Calculated properties

BaAs$_{2}$F$_{8}$ in C2/m | HSE06 hybrid DFT | computed monolayer band gap: 6.64 eV
C$_{2}$H$_{8}$NNaO$_{6}$P$_{2}$ in P-1 | HSE06 hybrid DFT | computed monolayer band gap: 6.21 eV
ReAu$_{2}$Cl$_{8}$ in P-1 | r2SCAN+rVV10 | computed monolayer band gap: 0.00 eV
HfNCl in R-3m | HSE06 hybrid DFT | computed monolayer band gap: 3.40 eV
AcI$_{2}$Br in Cmcm | r2SCAN+rVV10 | computed monolayer band gap: 3.57 eV | computed SOC-included band gap E$_{g}$ of the monolayer: 3.39 eV
Ca(SH)Cl in C2/m | r2SCAN+rVV10 | computed monolayer band gap: 4.56 eV | computed monolayer direct band gap: 4.58 eV
scandium oxybromide (ScOBr) in Pmmn | r2SCAN+rVV10 | computed monolayer band gap: 3.76 eV | computed monolayer direct band gap: 3.93 eV
ReNaO$_{2}$F$_{4}$ in P-42$_{1}$m | HSE06 hybrid DFT | computed monolayer band gap: 5.05 eV
PaCrTe$_{4}$ in C2/m | r2SCAN+rVV10 | computed monolayer band gap: 0.98 eV | computed monolayer direct band gap: 1.04 eV | computed SOC-included band gap E$_{g}$ of the monolayer: 0.80 eV
SnPbI$_{4}$ in C2/m | HSE06 hybrid DFT | computed monolayer band gap: 2.82 eV
MnGeI$_{4}$ in C2/m | HSE06 hybrid DFT | computed monolayer band gap: 3.16 eV
MnTeS4 in P2/m | HSE06 hybrid DFT | computed monolayer band gap: 0.23 eV